Calculated properties

| Compound | Space group | Case | Method | Mean distance from Ba to its 15 nearest neighbours [Å] | Mean distance from Sr to its 15 nearest neighbours [Å] |
|---|---|---|---|---|---|
| BaSrCu₂Si₄ | C2/m, #12 | SL with (m, n) = (2, 2) | r²SCAN | 3.353 | 3.327 |